Calculated properties

Task: estimate the DFT-LDA result for a (010)-cut slab of chromium boride Cr2B (about 7 Å thick, with Mo for the outermost Cr).
Answer: magnetization M 0.0 μ_B/atom